Relaxed structures from a DFT study of Be on Ga's site next to a vacancy of O in Ga2O3 (C2/m); on the O site with 3 Ga at 1.84 to 1.94 Å and the Ga site with 6 O at 1.94 to 2.07 Å

They can include metastable forms, forms that only their symmetry keeps from distorting, and reference structures, such as a clean host or a free molecule. Many lattices were held, and may come from another functional. Learned potentials proposed many of the starting structures, and made any amorphous part.

A supercell with the defect (1 Be, 135 Ga and 203 O atoms, charge -1), relaxed in r2SCAN:
339
Lattice="-8.9059 -7.5996 11.2798 -7.5171 13.6793 5.6388 -10.8679 -12.1593 -5.6454" pbc="T T T"
O -11.177 -10.65 -4.252
Ga -10.158 -9.128 -4.001
O -7.287 -7.599 -3.463
O -9.711 -9.119 -2.21
O -9.712 -6.086 -2.212
Ga -12.961 -12.164 -1.677
Ga -12.954 -9.125 -1.67
Ga -12.959 -6.083 -1.671
Ga -6.82 -4.559 -1.664
Ga -12.961 -3.045 -1.677
O -11.965 -10.648 -1.364
O -11.963 -7.602 -1.376
O -5.832 -6.085 -1.373
O -11.967 -4.562 -1.368
O -5.828 -3.037 -1.363
Ga -10.053 -7.602 -1.058
Ga -10.054 -4.566 -1.059
Ga -16.185 -3.022 -1.055
Ga -3.919 -3.04 -1.052
O -14.292 -12.161 -0.361
O -14.291 -9.119 -0.358
O -8.162 -7.6 -0.369
O -14.294 -6.079 -0.36
O -8.163 -4.561 -0.362
O -14.295 -3.036 -0.365
O -8.163 -1.522 -0.36
O -14.298 0.005 -0.369
O -16.351 -4.558 0.349
O -16.353 -1.519 0.347
O -16.349 -10.641 0.355
O -10.219 -9.12 0.353
O -16.35 -7.599 0.352
O -10.22 -6.081 0.352
O -10.22 -3.041 0.35
O -4.089 -1.519 0.353
O -10.22 -0.002 0.35
O -16.355 1.508 0.355
Ga -14.457 -13.679 1.04
Ga -14.458 -10.639 1.04
Ga -14.461 -7.601 1.04
Ga -8.333 -6.079 1.037
Ga -14.462 -4.558 1.037
Ga -8.33 -3.04 1.041
Ga -14.465 -1.517 1.036
Ga -2.203 -1.513 1.039
Ga -8.333 -0.001 1.042
Ga -14.47 1.527 1.03
Ga -2.2 1.532 1.027
Ga -8.333 3.039 1.05
O -12.551 -10.637 1.376
O -12.554 -7.6 1.371
O -6.424 -6.076 1.372
O -12.555 -4.559 1.371
O -18.679 -3.042 1.373
O -6.421 -3.037 1.376
O -12.555 -1.517 1.366
O -18.684 -0.006 1.376
O -6.426 0 1.375
O -12.553 1.519 1.356
O -6.428 3.041 1.38
Ga -17.681 -10.652 1.67
Ga -11.55 -9.118 1.661
Ga -17.685 -7.607 1.659
Ga -11.556 -6.079 1.655
Ga -17.681 -4.563 1.658
Ga -5.424 -4.557 1.663
Ga -11.556 -3.037 1.654
Ga -17.679 -1.521 1.658
Ga -5.423 -1.516 1.661
Ga -11.558 0.003 1.656
Ga -17.685 1.519 1.655
Ga -5.427 1.521 1.661
Ga -11.575 3.05 1.651
O -14.814 -12.162 2.2
O -14.825 -9.122 2.2
O -8.687 -7.599 2.198
O -14.823 -6.081 2.197
O -8.685 -4.559 2.199
O -14.821 -3.04 2.198
O -8.69 -1.52 2.199
O -14.818 -0.002 2.195
O -2.571 0.001 2.198
O -8.691 1.518 2.204
O -14.782 3.026 2.208
O -2.565 3.042 2.209
O -8.69 4.562 2.204
O -17.214 -16.584 3.434
O -17.215 -13.814 3.432
O -17.243 -10.71 3.45
O -11.079 -9.115 3.436
O -17.224 -7.627 3.436
O -11.083 -6.081 3.428
O -17.215 -4.571 3.433
O -4.955 -4.557 3.439
O -11.085 -3.04 3.426
O -17.21 -1.524 3.433
O -4.955 -1.516 3.438
O -11.081 0.003 3.427
O -17.21 1.517 3.432
O -4.957 1.522 3.438
O -11.093 3.042 3.427
O -4.96 4.564 3.439
O -11.086 6.08 3.427
O -4.961 7.611 3.439
Ga -14.342 -12.154 3.975
Ga -14.345 -9.12 3.973
Ga -8.221 -7.597 3.976
Ga -14.349 -6.081 3.972
Ga -20.471 -4.579 3.97
Ga -8.219 -4.555 3.977
Ga -14.343 -3.04 3.972
Ga -20.473 -1.527 3.966
Ga -8.222 -1.517 3.975
Ga -14.347 -0.001 3.969
Ga -8.221 1.523 3.979
Ga -14.336 3.035 3.978
Ga -8.215 4.565 3.979
Ga -14.347 6.077 3.954
Ga -8.216 7.619 3.976
Be -16.92 -15.199 4.13
O -19.498 -12.325 4.239
O -13.341 -10.635 4.257
O -19.49 -9.188 4.255
O -13.349 -7.6 4.258
O -19.483 -6.108 4.257
O -7.22 -6.077 4.261
O -13.351 -4.563 4.255
O -19.479 -3.051 4.257
O -7.22 -3.035 4.262
O -13.348 -1.519 4.257
O -19.479 -0.005 4.261
O -7.222 0.002 4.264
O -13.345 1.512 4.273
O -7.221 3.043 4.266
O -13.347 4.562 4.268
O -7.224 6.091 4.266
O -7.227 9.147 4.265
Ga -17.604 -12.271 4.607
Ga -11.436 -10.634 4.599
Ga -17.581 -9.163 4.593
Ga -11.438 -7.595 4.595
Ga -17.572 -6.097 4.589
Ga -11.441 -4.561 4.587
Ga -17.571 -3.045 4.59
Ga -5.313 -3.035 4.598
Ga -11.438 -1.518 4.586
Ga -17.568 0.001 4.588
Ga -5.316 0.003 4.597
Ga -11.436 1.517 4.593
Ga -17.569 3.041 4.584
Ga -5.311 3.043 4.596
Ga -11.438 4.56 4.592
Ga -5.315 6.085 4.594
Ga -11.441 7.597 4.59
O -15.69 -15.198 5.166
O -15.677 -12.16 5.263
O -15.684 -9.123 5.273
O -9.55 -7.594 5.286
O -15.684 -6.083 5.277
O -21.807 -4.56 5.276
O -9.56 -4.559 5.27
O -15.681 -3.041 5.278
O -21.805 -1.52 5.278
O -9.56 -1.518 5.271
O -15.68 0 5.28
O -9.553 1.522 5.286
O -15.679 3.041 5.28
O -9.552 4.56 5.283
O -9.553 7.601 5.282
O -9.55 10.643 5.281
O -17.718 -13.575 6.049
O -17.744 -10.628 5.995
O -11.605 -9.113 5.997
O -17.74 -7.601 5.99
O -11.613 -6.081 5.987
O -17.739 -4.561 5.989
O -5.479 -4.552 6.002
O -11.628 -3.04 5.975
O -17.735 -1.522 5.989
O -5.479 -1.526 6.004
O -11.61 0.002 5.988
O -17.735 1.518 5.992
O -11.607 3.038 5.998
O -11.608 6.078 5.995
O -11.608 9.118 5.992
O -17.717 -16.824 6.052
Ga -15.894 -13.679 6.654
Ga -21.973 -12.176 6.66
Ga -15.858 -10.647 6.671
Ga -21.976 -9.128 6.674
Ga -9.714 -9.099 6.693
Ga -15.849 -7.604 6.68
Ga -21.975 -6.084 6.677
Ga -9.723 -6.058 6.706
Ga -15.853 -4.561 6.683
Ga -21.973 -3.04 6.675
Ga -9.751 -3.042 6.688
Ga -15.847 -1.519 6.681
Ga -9.724 -0.023 6.71
Ga -15.848 1.521 6.684
Ga -9.719 3.023 6.696
Ga -15.848 4.562 6.676
Ga -9.722 6.072 6.687
Ga -9.718 9.119 6.682
O -20.051 -15.201 6.934
O -20.083 -12.152 7.026
O -13.94 -10.635 6.999
O -20.073 -9.114 7.017
O -13.94 -7.598 7.005
O -20.067 -6.079 7.01
O -7.803 -6.064 7.008
O -13.946 -4.56 7.005
O -20.063 -3.041 7.007
O -7.836 -3.04 6.997
O -13.943 -1.517 7.007
O -20.062 0.003 7.009
O -7.805 -0.012 7.01
O -13.942 1.521 7.011
O -7.807 3.029 7.015
O -13.942 4.56 7.011
O -7.812 6.076 7.015
Ga -19.065 -13.675 7.277
Ga -12.962 -12.166 7.292
Ga -19.075 -10.64 7.295
Ga -12.944 -9.118 7.3
Ga -19.068 -7.6 7.301
Ga -12.942 -6.076 7.298
Ga -19.068 -4.561 7.301
Ga -6.824 -4.542 7.306
Ga -12.947 -3.039 7.296
Ga -19.067 -1.519 7.295
Ga -6.827 -1.535 7.305
Ga -12.939 0.001 7.297
Ga -19.067 1.524 7.301
Ga -12.945 3.04 7.302
Ga -12.948 6.081 7.299
O -22.341 -13.687 7.841
O -16.172 -12.146 7.847
O -22.346 -10.644 7.832
O -16.204 -9.12 7.837
O -22.344 -7.6 7.837
O -10.065 -7.58 7.849
O -16.209 -6.082 7.839
O -22.334 -4.558 7.835
O -10.087 -4.554 7.84
O -16.208 -3.038 7.841
O -10.087 -1.529 7.84
O -16.209 -0.001 7.842
O -16.208 3.043 7.839
O -10.073 4.548 7.844
O -10.078 7.595 7.841
O -10.083 10.638 7.839
O -22.304 -1.521 7.851
O -10.067 1.5 7.851
O -18.602 -10.641 9.072
O -24.744 -9.089 9.074
O -12.474 -9.12 9.073
O -18.595 -7.603 9.074
O -12.485 -6.085 9.071
O -24.762 -6.005 9.088
O -18.58 -4.569 9.071
O -12.486 -3.04 9.069
O -18.602 -1.521 9.073
O -12.488 0.008 9.071
O -18.582 1.529 9.073
O -12.474 3.043 9.075
O -12.473 6.081 9.074
Ga -15.734 -9.121 9.611
Ga -21.864 -7.605 9.612
Ga -9.585 -7.478 9.624
Ga -15.731 -6.081 9.614
Ga -21.865 -4.571 9.61
Ga -9.538 -4.263 9.634
Ga -15.72 -3.041 9.614
Ga -9.533 -1.821 9.632
Ga -21.759 -1.524 9.614
Ga -15.723 -0.001 9.615
Ga -9.583 1.397 9.625
Ga -15.739 3.043 9.615
Ga -9.6 4.51 9.62
O -20.868 -9.124 9.901
O -14.739 -7.603 9.905
O -20.86 -6.087 9.893
O -8.632 -5.916 9.887
O -14.734 -4.564 9.905
O -20.83 -3.07 9.896
O -14.73 -1.52 9.906
O -20.829 0.022 9.899
O -14.739 1.526 9.904
O -14.739 4.562 9.901
Ga -18.958 -9.125 10.228
Ga -25.1 -7.553 10.228
Ga -12.826 -7.596 10.234
Ga -18.954 -6.084 10.233
Ga -12.812 -4.562 10.231
Ga -18.933 -3.051 10.234
Ga -12.807 -1.518 10.23
Ga -18.931 0.009 10.234
Ga -12.825 1.519 10.232
Ga -12.831 4.559 10.232
Ga -12.831 7.6 10.235
Ga -25.121 -4.448 10.25
O -10.934 -7.589 10.919
O -17.067 -6.082 10.924
O -23.195 -4.559 10.903
O -10.953 -4.566 10.934
O -17.061 -3.039 10.923
O -10.95 -1.516 10.933
O -17.061 0.002 10.924
O -10.934 1.509 10.918
O -17.068 3.046 10.928
O -10.939 4.556 10.924
O -13.007 -6.089 11.633
O -19.124 -4.562 11.637
O -13.013 -3.042 11.633
O -19.125 -1.52 11.634
O -13.005 0.009 11.632
O -19.122 1.525 11.639
O -12.996 3.04 11.632
O -12.996 6.082 11.635
Ga -23.408 -3.04 12.296
Ga -11.114 -3.043 12.31
Ga -17.238 -1.515 12.329
Ga -17.238 1.533 12.334
O -21.476 -3.03 12.623
O -21.477 -0.005 12.624
O -15.333 -1.515 12.662
O -15.329 1.527 12.657
O -15.319 4.574 12.651
Ga -14.333 -3.037 12.941
Ga -20.476 -1.517 12.934
Ga -14.329 0.005 12.94
Ga -14.33 3.048 12.94
Ga -14.327 6.097 12.952
O -17.596 0.008 13.483
O -17.587 3.057 13.486
O -19.997 1.516 14.706
Ga -17.113 3.09 15.261
O -16.139 4.63 15.542

A supercell with the defect (1 Be, 135 Ga and 204 O atoms, charge -1), relaxed in r2SCAN:
340
Lattice="-8.9059 -7.5996 11.2798 -7.5171 13.6793 5.6388 -10.8679 -12.1593 -5.6454" pbc="T T T"
O -11.162 -10.644 -4.265
Ga -10.163 -9.126 -3.975
O -7.299 -7.598 -3.439
O -9.692 -9.125 -2.201
O -9.699 -6.081 -2.214
Ga -12.961 -12.161 -1.671
Ga -12.96 -9.117 -1.687
Ga -12.956 -6.083 -1.69
Ga -6.83 -4.562 -1.667
Ga -12.959 -3.048 -1.686
O -11.965 -10.64 -1.377
O -11.963 -7.601 -1.369
O -5.831 -6.081 -1.373
O -11.963 -4.564 -1.368
O -5.833 -3.041 -1.373
Ga -10.055 -7.597 -1.055
Ga -10.054 -4.564 -1.054
Ga -16.181 -3.039 -1.056
Ga -3.924 -3.04 -1.048
O -14.294 -12.159 -0.363
O -14.29 -9.118 -0.367
O -8.165 -7.599 -0.359
O -14.289 -6.079 -0.369
O -8.164 -4.561 -0.358
O -14.291 -3.038 -0.367
O -8.164 -1.519 -0.353
O -14.294 0.001 -0.362
O -16.348 -4.559 0.348
O -16.35 -1.519 0.349
O -16.347 -10.636 0.351
O -10.22 -9.12 0.354
O -16.347 -7.596 0.35
O -10.22 -6.081 0.354
O -10.22 -3.04 0.358
O -4.094 -1.52 0.354
O -10.222 0 0.358
O -16.352 1.519 0.351
Ga -14.466 -13.678 1.042
Ga -14.459 -10.637 1.038
Ga -14.459 -7.599 1.035
Ga -8.335 -6.078 1.043
Ga -14.457 -4.559 1.034
Ga -14.46 -1.521 1.038
Ga -2.206 -1.515 1.042
Ga -14.461 1.523 1.037
Ga -2.201 1.533 1.039
Ga -8.329 3.043 1.044
Ga -8.333 -3.039 1.051
Ga -8.334 -0.001 1.052
O -12.551 -10.637 1.369
O -12.553 -7.599 1.373
O -6.424 -6.078 1.371
O -12.552 -4.557 1.374
O -18.679 -3.04 1.369
O -6.422 -3.039 1.371
O -12.553 -1.519 1.37
O -18.682 -0.002 1.368
O -6.423 0.001 1.369
O -12.553 1.52 1.369
O -6.42 3.047 1.372
Ga -17.684 -10.64 1.66
Ga -11.554 -9.118 1.659
Ga -17.684 -7.6 1.657
Ga -11.556 -6.078 1.659
Ga -17.681 -4.56 1.656
Ga -5.426 -4.558 1.665
Ga -11.554 -3.037 1.666
Ga -17.682 -1.519 1.656
Ga -5.427 -1.518 1.664
Ga -11.557 0 1.667
Ga -17.685 1.517 1.657
Ga -5.429 1.523 1.66
Ga -11.558 3.042 1.661
O -14.81 -12.155 2.196
O -14.82 -9.118 2.197
O -8.69 -7.599 2.201
O -14.817 -6.078 2.197
O -8.688 -4.56 2.206
O -14.818 -3.041 2.199
O -8.69 -1.519 2.214
O -14.818 0 2.199
O -2.562 0.003 2.2
O -8.687 1.523 2.205
O -14.818 3.044 2.196
O -2.552 3.056 2.185
O -8.692 4.563 2.201
O -17.233 -16.701 3.434
O -17.153 -13.679 3.425
O -17.231 -10.657 3.438
O -11.086 -9.12 3.435
O -17.22 -7.608 3.433
O -11.086 -6.078 3.434
O -17.214 -4.563 3.432
O -4.954 -4.557 3.438
O -11.082 -3.035 3.441
O -17.212 -1.521 3.431
O -4.953 -1.518 3.437
O -11.082 -0.003 3.441
O -17.211 1.519 3.432
O -4.957 1.52 3.435
O -11.088 3.038 3.435
O -4.957 4.561 3.433
O -11.083 6.079 3.434
O -4.96 7.601 3.432
Ga -14.364 -12.163 3.978
Ga -14.348 -9.122 3.972
Ga -8.22 -7.598 3.976
Ga -14.344 -6.078 3.973
Ga -20.473 -4.573 3.971
Ga -8.228 -4.557 3.988
Ga -14.34 -3.041 3.975
Ga -20.476 -1.523 3.97
Ga -8.232 -1.518 4
Ga -14.343 -0.003 3.974
Ga -8.229 1.521 3.988
Ga -14.344 3.037 3.972
Ga -8.218 4.56 3.976
Ga -14.347 6.078 3.972
Ga -8.217 7.603 3.973
O -19.525 -12.308 4.246
O -13.353 -10.643 4.262
O -19.487 -9.171 4.264
O -13.351 -7.601 4.262
O -19.483 -6.1 4.26
O -7.221 -6.078 4.262
O -13.341 -4.56 4.264
O -19.479 -3.046 4.258
O -7.223 -3.038 4.257
O -13.343 -1.521 4.264
O -19.478 -0.002 4.26
O -7.223 0.001 4.256
O -13.344 1.516 4.264
O -7.221 3.041 4.264
O -13.349 4.558 4.266
O -7.222 6.082 4.267
O -7.224 9.127 4.266
Ga -17.641 -15.17 4.577
Ga -17.638 -12.189 4.579
Ga -11.445 -10.64 4.594
Ga -17.582 -9.135 4.591
Ga -11.441 -7.597 4.593
Ga -17.572 -6.086 4.588
Ga -11.426 -4.554 4.606
Ga -17.571 -3.04 4.59
Ga -5.319 -3.035 4.6
Ga -11.428 -1.519 4.612
Ga -17.569 0 4.588
Ga -5.32 0 4.598
Ga -11.428 1.514 4.607
Ga -17.573 3.038 4.593
Ga -5.312 3.041 4.592
Ga -11.439 4.557 4.595
Ga -5.312 6.079 4.589
Ga -11.441 7.597 4.592
O -15.694 -15.203 5.281
O -15.693 -12.154 5.282
O -15.685 -9.12 5.276
O -9.554 -7.602 5.282
O -15.683 -6.081 5.277
O -21.808 -4.562 5.278
O -9.557 -4.567 5.291
O -15.683 -3.04 5.277
O -21.809 -1.521 5.276
O -9.556 -1.518 5.319
O -15.682 0 5.278
O -9.558 1.53 5.291
O -15.681 3.039 5.279
O -9.553 4.564 5.282
O -9.552 7.601 5.281
O -9.553 10.64 5.282
O -17.749 -16.715 5.988
O -17.727 -13.68 5.999
O -17.748 -10.643 5.99
O -11.61 -9.12 5.994
O -17.739 -7.601 5.992
O -11.611 -6.081 5.997
O -17.739 -4.56 5.991
O -5.479 -4.563 5.995
O -11.601 -3.03 6.013
O -17.739 -1.52 5.991
O -5.484 -1.52 5.998
O -11.602 -0.008 6.013
O -17.739 1.518 5.993
O -11.611 3.041 5.999
O -11.61 6.08 5.996
O -11.609 9.119 5.995
Ga -21.945 -12.193 6.61
Ga -15.852 -13.677 6.669
Ga -15.855 -10.65 6.669
Ga -21.975 -9.136 6.675
Ga -9.719 -9.112 6.684
Ga -15.848 -7.604 6.68
Ga -21.974 -6.087 6.677
Ga -9.718 -6.06 6.689
Ga -15.854 -4.56 6.683
Ga -21.977 -3.043 6.676
Ga -15.852 -1.519 6.683
Ga -15.851 1.521 6.685
Ga -9.718 3.02 6.69
Ga -15.85 4.562 6.679
Ga -9.721 6.071 6.686
Ga -9.719 9.118 6.683
Ga -9.732 -2.987 6.793
Ga -9.733 -0.049 6.794
O -20.058 -15.209 7.025
O -20.058 -12.15 7.027
O -13.942 -10.638 7.011
O -20.067 -9.112 7.017
O -13.941 -7.599 7.009
O -20.067 -6.078 7.011
O -7.807 -6.08 7.007
O -13.948 -4.564 6.998
O -20.067 -3.041 7.004
O -7.803 -3.041 6.993
O -13.949 -1.518 6.999
O -20.07 0.001 7.004
O -7.802 0.003 6.994
O -13.946 1.527 7.001
O -7.807 3.041 7.009
O -13.943 4.562 7.009
O -7.811 6.081 7.013
Ga -19.078 -13.68 7.281
Ga -12.946 -12.158 7.299
Ga -19.07 -10.632 7.306
Ga -12.944 -9.119 7.301
Ga -19.068 -7.597 7.303
Ga -12.945 -6.077 7.302
Ga -19.071 -4.559 7.3
Ga -6.818 -4.557 7.301
Ga -12.957 -3.04 7.292
Ga -19.077 -1.519 7.297
Ga -6.825 -1.519 7.319
Ga -12.955 0.004 7.294
Ga -19.075 1.521 7.3
Ga -12.946 3.042 7.303
Ga -12.947 6.081 7.301
O -22.323 -13.681 7.816
O -16.206 -12.16 7.841
O -22.326 -10.66 7.821
O -16.207 -9.125 7.837
O -22.335 -7.606 7.837
O -10.071 -7.591 7.842
O -16.211 -6.083 7.839
O -22.334 -4.564 7.836
O -16.205 -3.039 7.844
O -22.326 -1.525 7.833
O -16.205 0 7.844
O -16.21 3.043 7.84
O -10.072 4.55 7.842
O -10.077 7.597 7.841
O -10.078 10.639 7.84
O -10.071 -4.557 7.858
O -10.07 1.518 7.859
O -10.007 -1.519 7.995
O -18.595 -10.636 9.08
O -24.732 -9.115 9.07
O -12.473 -9.119 9.075
O -18.599 -7.598 9.078
O -24.739 -6.07 9.073
O -12.483 -6.083 9.075
O -18.601 -4.559 9.074
O -12.494 -3.06 9.058
O -18.602 -1.519 9.071
O -12.492 0.022 9.059
O -18.602 1.52 9.073
O -12.482 3.045 9.076
O -12.473 6.08 9.074
Ga -15.739 -9.123 9.614
Ga -21.863 -7.603 9.612
Ga -9.602 -7.56 9.618
Ga -15.737 -6.081 9.615
Ga -21.866 -4.56 9.612
Ga -9.578 -4.449 9.63
Ga -15.714 -3.03 9.619
Ga -21.882 -1.52 9.615
Be -9.527 -1.519 9.604
Ga -15.713 -0.011 9.619
Ga -9.576 1.409 9.631
Ga -15.738 3.04 9.616
Ga -9.601 4.519 9.618
O -20.869 -9.125 9.904
O -14.742 -7.603 9.903
O -20.867 -6.081 9.903
O -8.621 -6.029 9.909
O -14.742 -4.565 9.907
O -20.87 -3.038 9.9
O -8.659 -2.891 9.89
O -14.705 -1.52 9.904
O -20.873 -0.002 9.9
O -14.741 1.525 9.908
O -14.741 4.561 9.904
Ga -18.96 -9.121 10.237
Ga -25.092 -7.594 10.228
Ga -12.832 -7.596 10.236
Ga -18.958 -6.078 10.236
Ga -12.827 -4.557 10.232
Ga -25.1 -4.543 10.227
Ga -18.959 -3.038 10.231
Ga -12.735 -1.52 10.2
Ga -18.96 0 10.231
Ga -12.826 1.518 10.233
Ga -12.83 4.558 10.234
Ga -12.832 7.6 10.233
O -10.941 -7.597 10.923
O -17.071 -6.08 10.924
O -23.204 -4.559 10.915
O -10.937 -4.563 10.916
O -17.066 -3.036 10.918
O -10.868 -1.519 10.852
O -17.066 -0.001 10.918
O -10.935 1.523 10.916
O -17.072 3.04 10.922
O -10.939 4.557 10.924
O -13 -6.083 11.634
O -19.127 -4.559 11.633
O -12.988 -3.042 11.62
O -19.127 -1.52 11.632
O -12.987 0.001 11.62
O -19.126 1.519 11.632
O -12.997 3.041 11.634
O -12.997 6.078 11.634
Ga -23.374 -3.029 12.308
Ga -11.077 -3.01 12.256
Ga -17.232 -1.518 12.32
Ga -17.234 1.519 12.32
O -21.46 -3.039 12.647
O -15.325 -1.518 12.655
O -21.458 0.001 12.65
O -15.326 1.516 12.654
O -15.327 4.559 12.651
Ga -14.314 -3.035 12.93
Ga -20.463 -1.519 12.939
Ga -14.313 -0.002 12.928
Ga -14.33 3.038 12.939
Ga -14.332 6.081 12.942
O -17.598 0.001 13.479
O -17.594 3.042 13.479
O -19.989 1.52 14.713
Ga -17.124 3.052 15.254
O -16.134 4.579 15.544
